crystal, symmetry, case, functional, remark, substitutional energy [eV]
AgRuY₂C, P4/mmm, "point defect Zr_Y, 1-in-12 replacement", PET-MAD-S 1.6 (machine-learned potential), -, 0.4
Y₃Mg₂Ca, P4/mmm, "point defect Cd_Mg, 1-in-8 replacement", r2SCAN meta-GGA, -, -0.5
TaLi₇O₆, R3, "point defect Mn_Li (site 1 of 3), 1-in-14 replacement", DFT (PBEsol), -, 4.1
cubic antiperovskite Ca₃GeO, Pm3̄m, "point defect Cl_O, 1-in-8 replacement", r2SCAN meta-GGA, doubtful: two programs disagree under PBEsol, 5.0